PBE+D3(BJ) run on trigonal Al2SeS [P3m1, No. 156], ultrathin sheet, thickness of 2 layers finished: electron affinity = 4.1 eV
HSE06@PBE run on trigonal HfZr3Se8 [P-3m1, No. 164], ultrathin sheet, thickness of 2 layers finished: electron affinity = 4.8 eV
MACE-MPA-0 (machine-learned potential) run on orthorhombic PdNiGeSi [Pmn2_1, No. 31] (remark: without LO-TO splitting) finished: top optical phonon = 307 cm⁻¹
HSE06 run on Mg3BrCl5, ultrathin sheet finished: ionization potential = 8.8 eV
MACE-MPA-0 (machine-learned potential) run on hexagonal Li3P [P63/mmc], As substituting for P, under +2% of biaxial strain in the (0001) plane, 1 in 18 finished: substitution energy = 0.0 eV
MACE-MPA-0 (machine-learned potential) run on tetragonal ZrTiO4 [I-4m2, No. 119], neutral Ti vacancy (V(Ti)), 30-atom cell, chemical potentials of the pure elements finished: defect formation energy = 13.7 eV
GGA-PBE run on monoclinic InGaAlP3 [Cm, No. 8] finished: mean electron mass = 0.12 electron masses
GGA-PBE run on WC-type NbN, (11-20) facet, 7.3 Å thick film finished: work function = 4.0 eV [experimental value: NbN (phase not stated): work function = 3.92 eV]